Within DFT-HSE06, CuMoTi6 (Pmmm, orthorhombic) is found to have a mean density of states in a window of roughly ±0.2 eV centred on EF of 0.912 states/eV per atom. Cr2C (I4/mcm, tetragonal) was studied in vdW-DF3-opt2, where its mean density of states in a window of roughly ±0.2 eV centred on EF equals 0.878 states/eV per atom. monoclinic CoGe was studied in DFT-HSE06, where its mean density of states in a window of roughly ±0.2 eV centred on EF equals 0.301 states/eV per atom. Ga2ZnV (I-4m2, tetragonal) (+1.2% strain applied along the [001] axis) was studied in DFT-r2SCAN, where its mean density of states in a window of roughly ±0.2 eV centred on EF equals 0.431 states/eV per atom, its Fermi-surface average of vF equals 4.210 10⁵ m/s, its E_strained − E_unstrained equals 1.350 meV/atom and its axial stress under uniaxial loading (tensile positive) equals 2.494 GPa. PtCr7 (I4/mmm, tetragonal) was studied in SOGGA11 (remark: doubtful), where its mean density of states in a window of roughly ±0.2 eV centred on EF equals 0.904 states/eV per atom, its spin polarization near the Fermi level equals 51.89 % and its maximum local spin moment equals 1.754 μ_B. Within DFT-r2SCAN, GaMnPt2 (Fm-3m, cubic) (fixed Ni2MnGa cell) is found to have a mean density of states in a window of roughly ±0.2 eV centred on EF of 0.421 states/eV per atom, a Fermi-surface average of vF of 6.802 10⁵ m/s, a spin polarization near the Fermi level of -21.76 % and a maximum local spin moment of 3.701 μ_B. Within DFT-r2SCAN, Al3CuAg (Imm2, orthorhombic) (fixed NiCuAl3 cell) is found to have a mean density of states in a window of roughly ±0.2 eV centred on EF of 0.350 states/eV per atom. FeV3Nb2 (R-3m, rhombohedral) was studied in DFT-r2SCAN, where its mean density of states in a window of roughly ±0.2 eV centred on EF equals 0.832 states/eV per atom. Pd3Si4 (R-3m, rhombohedral) was studied in DFT-PBEsol, where its mean density of states in a window of roughly ±0.2 eV centred on EF equals 0.324 states/eV per atom. Within r2SCAN+SOC, ZrSc4N5 (I4/m, tetragonal) (fixed Y4ZrN5 cell) is found to have a mean density of states in a window of roughly ±0.2 eV centred on EF of 0.180 states/eV per atom. Within DFT-PBEsol, Hf2CoAl4 (Cm) is found to have a mean density of states in a window of roughly ±0.2 eV centred on EF of 0.641 states/eV per atom. NbRu3 (I4/mmm) was studied in DFT-PBEsol, where its mean density of states in a window of roughly ±0.2 eV centred on EF equals 1.051 states/eV per atom and its Fermi-surface average of vF equals 4.441 10⁵ m/s. Within DFT-r2SCAN, Ge3Si4C3 (R3m, rhombohedral) (+4.5% strain applied along the [11-20] axis) is found to have a mean density of states in a window of roughly ±0.2 eV centred on EF of 0.096 states/eV per atom, an E_strained − E_unstrained of 14.30 meV/atom and an axial stress under uniaxial loading (tensile positive) of 7.068 GPa. Within AM05, AlZn2Y4 (R-3m, rhombohedral) (fixed Ca4Zn2Al cell) is found to have a mean density of states in a window of roughly ±0.2 eV centred on EF of 1.264 states/eV per atom. Ni2PdPtMn2 (P4/mmm, tetragonal) (at 2 GPa) was studied in LDA (VWN), where its mean density of states in a window of roughly ±0.2 eV centred on EF equals 1.228 states/eV per atom, its spin polarization near the Fermi level equals -7.24 % and its maximum local spin moment equals 3.362 μ_B. Cr4W4Ta (I4/mmm, tetragonal) (at 9 GPa) was studied in DFT-r2SCAN, where its mean density of states in a window of roughly ±0.2 eV centred on EF equals 0.492 states/eV per atom. Within DFT-PBEsol, Sc5PdGe4 (P4/mmm) is found to have a mean density of states in a window of roughly ±0.2 eV centred on EF of 0.784 states/eV per atom. Ni8N (Fm-3m) (+0.5% uniaxial strain along [001]) was studied in PBEsol+SOC, where its mean density of states in a window of roughly ±0.2 eV centred on EF equals 1.387 states/eV per atom, its maximum local spin moment equals 0.601 μ_B and its magnitude of the largest atomic orbital magnetic moment equals 0.063 μ_B. Within DFT-HSE06, NiV7 (I4/mmm, tetragonal) is found to have a mean density of states in a window of roughly ±0.2 eV centred on EF of 0.594 states/eV per atom. Within DFT-PBEsol, TaTi2MgO6 (R3, rhombohedral) (-0.8% equibiaxial strain in (0001)) (remark: doubtful: the average over energy may be far from the value at the Fermi level itself, and can even change the other way) is found to have a mean density of states in a window of roughly ±0.2 eV centred on EF of 0.441 states/eV per atom. AlGa2N2As (P3m1, trigonal) (fixed Ga2AlN2P cell) was studied in TM, where its mean density of states in a window of roughly ±0.2 eV centred on EF equals 0.168 states/eV per atom. SnZrSe2Te2 (P2/m, monoclinic) was studied in LAK, where its mean density of states in a window of roughly ±0.2 eV centred on EF equals 0.255 states/eV per atom. PbHgSe (P3m1, trigonal) (fixed HgSnSe cell) was studied in DFT-PBEsol, where its mean density of states in a window of roughly ±0.2 eV centred on EF equals 0.200 states/eV per atom, its Fermi-surface average of vF equals 7.382 10⁵ m/s, its VRH shear modulus G equals 15.95 GPa, its modulus of elasticity (Hill average) equals 42.56 GPa, its C11 equals 66.17 GPa and its C12 equals 18.81 GPa. OsCrNb4B4 (P4/m, tetragonal) was studied in DFT-HSE06, where its mean density of states in a window of roughly ±0.2 eV centred on EF equals 0.331 states/eV per atom. Within DFT-r2SCAN, CsCl-type FeSi (under biaxial strain of +1.5% in the (111) plane, other dimensions fixed) (remark: doubtful: the k-mesh, or the interpolation on it, may be too coarse) is found to have a mean density of states in a window of roughly ±0.2 eV centred on EF of 0.258 states/eV per atom and a Fermi-surface average of vF of 1.564 10⁵ m/s. Pt2Ni3Co3 (R3m, rhombohedral) was studied in DFT-r2SCAN, where its mean density of states in a window of roughly ±0.2 eV centred on EF equals 0.857 states/eV per atom, its spin polarization near the Fermi level equals -67.33 % and its maximum local spin moment equals 2.150 μ_B. BaSbAs (P21/m, monoclinic) was studied in DFT (LDA) (remark: doubtful), where its mean density of states in a window of roughly ±0.2 eV centred on EF equals 0.339 states/eV per atom. Pt7Ir2 (P-31m, trigonal) was studied in r2SCAN+SOC, where its mean density of states in a window of roughly ±0.2 eV centred on EF equals 1.475 states/eV per atom. Ni3Mg2Si (R-3m, rhombohedral) (-2% strain applied along the [0001] axis) was studied in vdW-DF-C09, where its mean density of states in a window of roughly ±0.2 eV centred on EF equals 0.366 states/eV per atom. quaternary Heusler CoFeCrGe (-1.6% equibiaxial strain in (001)) was studied in DFT-PBEsol, where its mean density of states in a window of roughly ±0.2 eV centred on EF equals 0.748 states/eV per atom, its Fermi-surface average of vF equals 1.316 10⁵ m/s, its spin polarization near the Fermi level equals 97.97 %, its maximum local spin moment equals 1.686 μ_B, its magnetocrystalline anisotropy energy (positive for an easy axis) equals 0.026 meV/atom and its magnetocrystalline anisotropy energy density (positive for an easy axis) equals 0.370 MJ/m³. Within BEEF-vdW, Zr4HfInN4 (Cm, monoclinic) is found to have a mean density of states in a window of roughly ±0.2 eV centred on EF of 0.497 states/eV per atom. Ga5NiLu (P4/mmm, tetragonal) (+3% equibiaxial strain in (001)) was studied in DFT-PBEsol, where its mean density of states in a window of roughly ±0.2 eV centred on EF equals 0.373 states/eV per atom, its E_strained − E_unstrained equals 15.12 meV/atom and its average in-plane normal stress (+ tensile, − compressive) equals 4.692 GPa.